DFT results

[DFT (r2SCAN)] Cs₂O₄W (Pnma): nearest neighbours (W–O) = 1.78 Å, nearest neighbours (Cs–O) = 2.95 Å
[DFT (r2SCAN)] BiGaS₆Ti₂ (P2₁/m): volume = 21.6 Å³/atom
[r2SCAN shifted to the HSE06 gap] Gd2MoO3(SeO3)3 (P-1): refractive index at 589 nm (at 36° from a) = 2.02, refractive index at 589 nm (nearly perpendicular to the ab plane) = 2.10, refractive index at 589 nm (at 40° from b) = 2.19
[r2SCAN+rVV10] FH₄In (C2/c): formation energy = -0.56 eV/atom
[r2SCAN+U] Br₈Cs₃Li₂Pu (P3̄m1): nearest neighbours (Li–Br) = 2.34 Å, nearest neighbours (Pu–Br) = 2.86 Å, nearest neighbours (Cs–Br) = 3.38 Å
[DFT (r2SCAN)] Se₈V₉ (P1): distance to the next valence band of its spin = 0.02 eV
[DFT (r2SCAN)] Fe8As (I4/mmm): reflectance (450 nm) = 52 %, reflectance (550 nm) = 56 %, reflectance (633 nm) = 59 %, reflectance (650 nm) = 59 %
[hybrid DFT (HSE06)] CsKNa₂Se₂ (P4mm): calculated least direct gap = 2.99 eV, calculated band gap with spin-orbit coupling = 2.76 eV, calculated least direct gap with spin-orbit coupling = 2.86 eV